Calculated properties

DFT (r2SCAN) gives MgCoRh2N in P4/mmm a number of 3d electrons per cobalt atom in filled states of 7.7, a cobalt 3d band centre (filled states only, Fermi level at zero) of -2.64 eV, a number of 4d electrons per rhodium atom in filled states of 8.3, a rhodium 4d band centre (filled states only, Fermi level at zero) of -2.77 eV, a number of 2p electrons per nitrogen atom in filled states of 4.1 and a nitrogen 2p band centre (filled states only, Fermi level at zero) of -7.07 eV.

r2SCAN+rVV10 gives C$_8$H$_{11}$ClOPtS in No. 2 a number of 5d electrons per platinum atom in filled states of 8.7, a band center ε_5d − E$_{VBM}$ of occupied Pt states of -1.74 eV, a number of 1s electrons per hydrogen atom in filled states of 0.7, a band center ε_1s − E$_{VBM}$ of occupied H states of -5.46 eV, a number of 2p electrons per carbon atom in filled states of 3.0 and a band center ε_2p − E$_{VBM}$ of occupied C states of -4.35 eV.